Simulation summary

Task: estimate the DFT-r2SCAN result for Ge2Si [I4/mmm, tetragonal].
Answer: average volume per atom 23.1 Å³ per atom

Q: What does DFT-r2SCAN give for Pd3Ni7 [C2/m, monoclinic]?
A: The average volume per atom is 12.0 Å³ per atom.

Task: estimate the DFT-r2SCAN result for AlZnPt2 [I4/mmm, tetragonal].
Answer: average volume per atom 14.2 Å³ per atom

Q: What does HSE06+D3 give for Si4BiAsH4 [R3m, rhombohedral]?
A: The average volume per atom is 18.2 Å³ per atom.

Q: What does DFT-HSE06 give for Be5Ag8Li2Ge4SiS20 [C2, monoclinic]?
A: The average volume per atom is 19.5 Å³ per atom.

Q: What does DFT-r2SCAN give for LiVO(P2O7) [P21/c]?
A: The average volume per atom is 13.1 Å³ per atom.

Q: What does r2SCAN+rVV10 give for Zr2Te3 [R-3, rhombohedral]?
A: The average volume per atom is 28.4 Å³ per atom.

Task: estimate the DFT-PBEsol result for Cu2YCsOI4 [Pmma, orthorhombic].
Answer: average volume per atom 30.6 Å³ per atom

Task: estimate the DFT-r2SCAN result for Zn2Cu3Ir11Ni2Mg2 [Pmm2, orthorhombic].
Answer: average volume per atom 13.6 Å³ per atom

Q: What does DFT-PBEsol give for Pd5Au4Sn [Cmmm]?
A: The average volume per atom is 15.9 Å³ per atom.

Q: What does DFT-r2SCAN give for BiGa2CaBa4 [I4/mcm, tetragonal]?
A: The average volume per atom is 39.9 Å³ per atom.

Q: What does DFT-r2SCAN give for ordered ZnGe0.5Si0.5N2 [I-4, tetragonal]?
A: The average volume per atom is 10.8 Å³ per atom.

Q: What does DFT-r2SCAN give for Sm2ZnNiO6 [P21/c]?
A: The average volume per atom is 11.1 Å³ per atom.

Task: estimate the r2SCAN+rVV10 result for BiMg2I [P3m1, trigonal].
Answer: average volume per atom 31.8 Å³ per atom

Q: What does DFT-r2SCAN give for Ba2WRe2O12 [C2/c]?
A: The average volume per atom is 18.0 Å³ per atom.

Q: What does DFT-r2SCAN give for FeMn4Sb4 [C2/m, monoclinic]?
A: The average volume per atom is 20.6 Å³ per atom.